DFT results

Ti3Pd5 (P4/mmm), Au substituting for Pd (next to 5 Pd and 5 Ti), 1 in 20 / DFT (PBE) / energy of substitution: 0.1 eV
HfMoCN (P3m1), O_N, 1 out of 9 / r2SCAN meta-GGA / energy of substitution: -1.8 eV